Calculated properties

At the r²SCAN+rVV10 with PBEsol's Born charges and ε∞ level, a superlattice of alternating rutile TiO2 and SiO2 layers in the (001) orientation (P21/c, 2:1 cation planes per period, zero-stress geometry, ideal rutile frame with a ≤ b, monodomain, fixed strain, 0 K) (remark: this method missed its lab check; undoped rutile TiO2 comes out much too soft) shows an average static dielectric constant of 59.0, a total (electronic + ionic) out-of-plane dielectric constant of 52.7, an εa(0) of 61.5, a zero-frequency dielectric constant for E ∥ b of 62.8 and a static permittivity εc of 52.7. According to LDA, tetragonal HfO2:Ti (P42/nmc, Ti at 6.25% of cations) (in-plane cell vectors of the polar phase's (111) plane scaled by +3% biaxial strain, own orientation of lowest energy, one special quasi-random Hf30Ti2O64 cell) (remark: the same calculation in r2SCAN+rVV10 missed its lab check; the tetragonal cell is distorted, and is tetragonal only on average) has an average clamped static dielectric constant of 49.7, a static ε^S33 in the film frame, fourfold axis at ~55° to the film normal of 26.5, a smallest principal component of the clamped static dielectric tensor of 19.8, a middle eigenvalue of the static dielectric tensor at fixed strain of 33.8 and a maximum principal value of the clamped static dielectric tensor (constant strain) of 95.6. According to r²SCAN+rVV10, vacancy-compensated Sc-doped Pca2₁ HfO2, Sc on 6.25% of cation sites and vacancies on 1.56% of O sites ((001) film, -3% biaxial strain, one Hf30Sc2O63 SQS) (remark: not checked against measurements) has an average clamped static dielectric constant of 19.1, an out-of-plane static dielectric constant at fixed strain of 21.0, an ε∞ (mean) of 4.73, an εaa(0) at fixed strain, a being the long axis of 16.8, a constant-strain static dielectric constant, b-axis component of 19.4 and an ε33^S (static, polar axis c) of 21.0. According to r²SCAN+rVV10 with PBEsol's Born charges and ε∞, LaScO3 crystallized in a perovskite lattice (epitaxial (110) film at 0% misfit strain, P-1 symmetry, apc ≤ bpc, single-domain state at 0 K, strain held fixed) (remark: not checked against measurements) has an average static dielectric constant of 29.9, an out-of-plane static dielectric constant of 29.9, an εa(0) of 30.1, a zero-frequency dielectric constant for E ∥ b of 29.9 and a static permittivity εc of 29.8. According to r2SCAN, HfO2 in the tetragonal P42/nmc structure with La replacing 6.25% of the cations and F replacing 3.12% of the anions (zero stress, one Hf30La2O62F2 special quasirandom structure (SQS)) (remark: the same calculation in r2SCAN+rVV10 missed its lab check; the tetragonal cell is distorted, and is tetragonal only on average; linear only in small fields; functionals disagree widely) has an average clamped static dielectric constant of 30.2, a smallest principal component of the clamped static dielectric tensor of 18.6, a middle eigenvalue of the static dielectric tensor at fixed strain of 30.8 and a maximum principal value of the clamped static dielectric tensor (constant strain) of 41.1. According to LDA, the 8-formula-unit anatase TiO2 cell containing 1 substitutional Y_Ti and 1 interstitial H_i (space group P1, lowest-energy configuration sampled, fully relaxed at zero pressure, a ≤ b in the parent anatase frame, single domain, strain held fixed, 0 K) (remark: the same calculation in r2SCAN+rVV10 missed its lab check; functionals disagree over twofold along one direction; the cell is polar, so this may be a frozen ferroelectric's response) has an average static dielectric constant of 33.8, an εa(0) of 34.0, a zero-frequency dielectric constant for E ∥ b of 44.0 and a static permittivity εc of 23.4. At the r²SCAN+rVV10 level, Al,Y-codoped t-ZrO2 (P42/nmc) with 3.12% Al and 3.12% Y on the cation sublattice and 1.56% of O sites vacant for charge compensation (zero stress, one Zr30AlYO63 special quasirandom structure (SQS)) (remark: this method missed its lab check) shows an average clamped static dielectric constant of 41.2, a smallest principal component of the clamped static dielectric tensor of 19.8, a middle eigenvalue of the static dielectric tensor at fixed strain of 49.5 and a maximum principal value of the clamped static dielectric tensor (constant strain) of 54.3. At the PBEsol level, tetragonal (P42/nmc) ZrO2 with Ta on 12.5% of the cation sites and N on 6.25% of the anion sites (stress-free, one quasi-random Zr28Ta4O60N4 cell) (remark: the same calculation in r2SCAN+rVV10 missed its lab check) shows an average clamped static dielectric constant of 51.0, a smallest principal component of the clamped static dielectric tensor of 21.1, a middle eigenvalue of the static dielectric tensor at fixed strain of 59.1 and a maximum principal value of the clamped static dielectric tensor (constant strain) of 72.8. According to r²SCAN+rVV10 with PBEsol's Born charges and ε∞, LaLuO3 crystallized in a perovskite lattice (epitaxial (001) film at +1% misfit strain, P21/m symmetry, apc ≤ bpc, single-domain state at 0 K, strain held fixed) (remark: not checked against measurements) has an average static dielectric constant of 30.6, an out-of-plane static dielectric constant of 26.5, an εa(0) of 30.4, a zero-frequency dielectric constant for E ∥ b of 34.9 and a static permittivity εc of 26.4. According to r²SCAN+rVV10, polar orthorhombic ZrO2 whose cation sites are 3.12% Gd and 3.12% Sc, with 1.56% of the O sites vacant to compensate (zero stress, one Zr30GdScO63 special quasirandom structure (SQS)) has an average clamped static dielectric constant of 24.9, an εaa(0) at fixed strain, a being the long axis of 21.1, a constant-strain static dielectric constant, b-axis component of 26.3 and an ε33^S (static, polar axis c) of 27.4. At the r²SCAN+rVV10 level, the tetragonal P42/nmc phase of Hf0.5Zr0.5O2 with Al on 6.25% of the cation sublattice, 1.56% of O sites vacant for charge compensation and a further 1.56% vacant without compensation (zero stress, one Hf15Zr15Al2O62 special quasirandom structure (SQS)) (remark: this method missed its lab check; the cell is held, and may deform if free; linear only in small fields; functionals disagree widely) shows an average clamped static dielectric constant of 65.5, a smallest principal component of the clamped static dielectric tensor of 18.9, a middle eigenvalue of the static dielectric tensor at fixed strain of 72.7 and a maximum principal value of the clamped static dielectric tensor (constant strain) of 104.9. According to r²SCAN+rVV10, ZrO2 in the tetragonal P42/nmc structure with Ga replacing 6.25% of the cations and F replacing 3.12% of the anions (zero stress, one Zr30Ga2O62F2 special quasirandom structure (SQS)) (remark: this method missed its lab check) has an average clamped static dielectric constant of 40.5, a smallest principal component of the clamped static dielectric tensor of 17.8, a middle eigenvalue of the static dielectric tensor at fixed strain of 42.7 and a maximum principal value of the clamped static dielectric tensor (constant strain) of 61.1. According to HSE06, vacancy-compensated Ga-doped Pca2₁ Hf0.5Zr0.5O2, Ga on 18.8% of cation sites and vacancies on 4.69% of O sites (zero stress, one Hf13Zr13Ga6O61 special quasirandom structure (SQS)) has an average clamped static dielectric constant of 23.3, an εaa(0) at fixed strain, a being the long axis of 20.9, a constant-strain static dielectric constant, b-axis component of 23.8 and an ε33^S (static, polar axis c) of 25.1. At the r²SCAN+rVV10 with PBEsol's Born charges and ε∞ level, perovskite (SrTiO3)_4 containing 1 substitutional Ba at Sr positions ((001) film at +1% biaxial strain, space group Pmm2, pseudocubic axes a ≤ b, single domain at 0 K and fixed strain) (remark: this method missed its lab check; for one orientation of the dopants; the cell is polar, so this may be a frozen ferroelectric's response; omits the quantum motion that keeps real SrTiO3 non-polar) shows an average static dielectric constant of 124, an out-of-plane static dielectric constant of 220, an εa(0) of 76.6, a zero-frequency dielectric constant for E ∥ b of 76.6 and a static permittivity εc of 220. At the r²SCAN+rVV10 level, bismuth-doped tetragonal ZrO2 (space group P42/nmc) with Bi on 12.5% of its cation sites and compensating vacancies on 3.12% of its O sites (zero stress, one Zr28Bi4O62 special quasirandom structure (SQS)) (remark: this method missed its lab check; the tetragonal cell is distorted, and is tetragonal only on average) shows an average clamped static dielectric constant of 41.8, a smallest principal component of the clamped static dielectric tensor of 24.3, a middle eigenvalue of the static dielectric tensor at fixed strain of 42.3 and a maximum principal value of the clamped static dielectric tensor (constant strain) of 58.8. According to PBEsol, (Lu, Ta) co-doped rutile TiO2 with 1 Lu and 1 Ta on Ti sites in 8 formula units (lowest-energy configuration found, relaxed at zero stress, space group Cm, ideal rutile axes a ≤ b, single domain, clamped, 0 K) (remark: the same calculation in r2SCAN+rVV10 missed its lab check; a very soft mode makes the permittivity uncertain along one axis; functionals disagree over twofold along one direction; the cell is polar, so this may be a frozen ferroelectric's response; its symmetry isn't settled; undoped rutile TiO2 comes out much too soft) has an average static dielectric constant of 780, an εa(0) of 1110, a zero-frequency dielectric constant for E ∥ b of 1110 and a static permittivity εc of 119. At the PBEsol level, the tetragonal polymorph of ZrO2 (P42/nmc) with 6.25% of its cation sites taken by Ca and 6.25% by W (zero stress, one Zr28Ca2W2O64 special quasirandom structure (SQS)) (remark: the same calculation in r2SCAN+rVV10 missed its lab check) shows an average clamped static dielectric constant of 44.8, a smallest principal component of the clamped static dielectric tensor of 24.3, a middle eigenvalue of the static dielectric tensor at fixed strain of 50.3 and a maximum principal value of the clamped static dielectric tensor (constant strain) of 59.9. According to PBEsol, polar orthorhombic Hf0.5Zr0.5O2 whose cation sites are 3.12% La and 3.12% Al, with 1.56% of the O sites vacant to compensate (zero stress, one Hf15Zr15LaAlO63 special quasirandom structure (SQS)) has an average clamped static dielectric constant of 24.5, an εaa(0) at fixed strain, a being the long axis of 22.0, a constant-strain static dielectric constant, b-axis component of 25.7 and an ε33^S (static, polar axis c) of 25.7. According to PBEsol, (Si, Ce) co-doped monoclinic HfO2 (P21/c) with 6.25% Si and 6.25% Ce on the cation sites (zero stress, one Hf28Si2Ce2O64 special quasirandom structure (SQS)) has an average clamped static dielectric constant of 18.8, a smallest principal component of the clamped static dielectric tensor of 16.4, a middle eigenvalue of the static dielectric tensor at fixed strain of 18.7 and a maximum principal value of the clamped static dielectric tensor (constant strain) of 21.3. According to PBEsol, perovskite SrHfO3 with 1 Sr substituting for Hf and 1 O vacancy per 8 formula units (lowest-energy config. found, stress = 0, SG P1, pseudocubic a ≤ b ≤ c, single domain, 0 K, const. strain) (remark: the same calculation in r2SCAN+rVV10 missed its lab check) has an average static dielectric constant of 29.3, an εa(0) of 28.3, a zero-frequency dielectric constant for E ∥ b of 30.5 and a static permittivity εc of 29.0. According to PBEsol, a superlattice of alternating (001) layers of rock-salt MgO and CaO (2 and 2 cation planes in turn, stress-free, space group P4/nmm, pseudocubic axes a ≤ b, single domain at 0 K and fixed strain) (remark: not checked against measurements; r2SCAN+rVV10 misses the rise in permittivity seen in real (Be,Mg)O films) has an average static dielectric constant of 30.0, a total (electronic + ionic) out-of-plane dielectric constant of 11.6, an εa(0) of 39.2, a zero-frequency dielectric constant for E ∥ b of 39.2 and a static permittivity εc of 11.6. At the r2SCAN level, monoclinic (P21/c) ZrO2 with Ge on 6.25% of the cation sites (stress-free, one quasi-random Zr30Ge2O64 cell) shows an average clamped static dielectric constant of 20.3, a smallest principal component of the clamped static dielectric tensor of 17.4, a middle eigenvalue of the static dielectric tensor at fixed strain of 20.8 and a maximum principal value of the clamped static dielectric tensor (constant strain) of 22.7. At the r²SCAN+rVV10 level, ferroelectric orthorhombic (Pca2_1) ZrO2 with 1.56% uncompensated oxygen vacancies (per O site) ((111) film, biaxial misfit strain 0%, Zr32O63 computational cell) (remark: not checked against measurements) shows an average clamped static dielectric constant of 25.0, an out-of-plane static dielectric constant at fixed strain of 25.2, an ε∞ (mean) of 5.28, an εaa(0) at fixed strain, a being the long axis of 21.6, a constant-strain static dielectric constant, b-axis component of 26.8 and an ε33^S (static, polar axis c) of 26.7. According to LDA, a (110) superlattice of rock-salt MgO and BeO (2 and 1 cation planes in turn, stress-free, space group P21/m, pseudocubic axes a ≤ b, single domain at 0 K and fixed strain) (remark: not checked against measurements; r2SCAN+rVV10 misses the rise in permittivity seen in real (Be,Mg)O films) has an average static dielectric constant of 9.01, a total (electronic + ionic) out-of-plane dielectric constant of 7.60, an εa(0) of 8.33, a zero-frequency dielectric constant for E ∥ b of 8.33 and a static permittivity εc of 10.4.